With r²SCAN, we obtain for AuGaSi in C2/m a volume per atom of 18.2 Å³/atom.
With r²SCAN, we obtain for orthorhombic Fe5Si in No. 65 a first-neighbor distance r(Fe–Fe) of 2.44 Å and a nearest-neighbour bond length d(Fe–Si) of 2.46 Å.
With r²SCAN, we obtain for tetragonal CrPdAl2 in No. 123 a nearest-neighbour bond length d(Pd–Al) of 2.63 Å and a nearest-neighbour bond length d(Cr–Al) of 2.68 Å.
With r²SCAN, we obtain for tetragonal Sr9Tl4H in No. 87 a Sr 4d partial density of states at the Fermi level per eV per Sr atom of 0.70, a Tl 6s partial density of states at the Fermi level per eV per Tl atom of 0.015, a Tl 6p partial density of states at the Fermi level per eV per Tl atom of 1.61 and a H 1s partial density of states at the Fermi level per eV per H atom of 0.007.
With r2SCAN+rVV10, we obtain for trigonal HfP2O6F2 in No. 164 an elastic tensor component C11 of 181 GPa, an elastic tensor component C12 of 46.8 GPa, an elastic tensor component C13 of 16.7 GPa, an elastic tensor component C33 of 17.2 GPa, an elastic tensor component C44 of 29.1 GPa and an elastic tensor component C14 of -15.3 GPa.
Calculations on triclinic C7H15N3O6 in No. 1 with r2SCAN+rVV10 yield a hole effective mass mh* at 4° from [100] of 2.0 mₑ and a hole effective mass at 20° from the b axis of 18 mₑ.
With r²SCAN, we obtain for TaNi6Zn in P4/mmm a bulk modulus K of 218 GPa.
Calculations on monoclinic Pt4Ge3Si in No. 6 with r²SCAN yield an avg. Im ε_inter for λ from 800 to 2500 nm of 24.
With r²SCAN, we obtain for tetragonal Ta2Ir2AlSb in No. 122 a pressure derivative of the band gap of -4.2 meV/GPa, a theoretical dE_g/d ln V of 0.85 eV, a theoretical volume deformation potential of the minimum direct band gap of 0.85 eV and a K of 199 GPa.
Calculations on hexagonal La3RhAg2In3 in No. 189 with r²SCAN yield a theoretical energy band gap of 0.00 eV.
With r²SCAN, we obtain for tetragonal ZrIr4Sn6 in No. 121 a 450 nm reflectance of 46 %, a 550 nm reflectance of 42 %, a 633 nm reflectance of 39 % and a 650 nm reflectance of 40 %.
With r2SCAN+rVV10, we obtain for monoclinic CsRbGeTeS2 in No. 12 a volume per atom of 36.3 Å³/atom.
Calculations on tetragonal Ba2Pd4BiAs3 in No. 115 with r²SCAN yield an average Bader volume per Ba atom of 24.9 Å3, an average Bader volume per Pd atom of 20.6 Å3, an average Bader volume per Bi atom of 24.9 Å3 and an average Bader volume per As atom of 22.1 Å3.
With r²SCAN, we obtain for orthorhombic Pd6Cu5P in No. 71 a Pd 4d partial density of states at the Fermi level per eV per Pd atom of 0.21, a Cu 3d partial density of states at the Fermi level per eV per Cu atom of 0.13 and a P 3p partial density of states at the Fermi level per eV per P atom of 0.44.
Calculations on Tl2CeS3 in C2/m with r2SCAN+rVV10 yield an effective electron mass in the a direction of 24 mₑ and a me* along b of 28 mₑ.
With r²SCAN, we obtain for rhombohedral Mn4Co8Ga3Si in No. 166 a nearest-neighbour bond length d(Co–Si) of 2.37 Å, a nearest-neighbour bond length d(Mn–Co) of 2.39 Å and a nearest-neighbour bond length d(Co–Ga) of 2.45 Å.
With r²SCAN, we obtain for Zr2NiSi3 in Fmmm a zz component of the Ni electric-field-gradient tensor in its principal axis system of -4.72 ×10²¹ V/m², a Ni quadrupolar asymmetry parameter ηQ of 0.07, an absolute value of eQV_zz/h at the nickel nucleus of 18.5 MHz and a highest nuclear quadrupole resonance frequency of nickel of 9.25 MHz.
Calculations on the 119Sn nuclear gamma resonance (NGR) spectrum of orthorhombic Sr4NiSn8 in No. 25 with r²SCAN yield an average isomer shift relative to CaSnO3 or SnO2 of 2.32 mm/s.
With r²SCAN, we obtain for tetragonal Ca2Rh3AuSn4 in No. 115 a ρλ along the worst axis of 25.2 ×10⁻¹⁶ Ω m².
Calculations on monoclinic FePO4·H2O in No. 15 with r2SCAN+U yield an elastic tensor component C11 of 172 GPa, an elastic tensor component C12 of 82.2 GPa, an elastic tensor component C13 of 36.9 GPa, an elastic tensor component C22 of 133 GPa, an elastic tensor component C23 of 37.0 GPa and an elastic tensor component C33 of 110 GPa.
Calculations on triclinic C10H15N5O6PbS2 in No. 2 with r2SCAN+rVV10 yield an oxygen 2p occupation number per atom of 4.8, an occupied O 2p band center relative to the valence band maximum of -4.47 eV, a nitrogen 2p occupation number per atom of 3.8, an occupied N 2p band center relative to the valence band maximum of -5.78 eV, a hydrogen 1s occupation number per atom of 0.5 and an occupied H 1s band center relative to the valence band maximum of -7.51 eV.
Calculations on tetragonal WMnRh2 in No. 123 with r²SCAN yield an avg. Im ε_inter for λ from 800 to 2500 nm of 36.
With r2SCAN+rVV10, we obtain for hexagonal CsMgI3 in No. 194 a mean Bader effective charge QB of Cs of 0.85 e, a mean Bader effective charge QB of Mg of 1.68 e and a mean Bader effective charge QB of I of -0.84 e.
With HSE06, we obtain for tetragonal Li3AgO3 in No. 136 a theoretical direct gap Eg^dir of 3.02 eV and a theoretical fundamental gap including spin–orbit effects of 2.86 eV.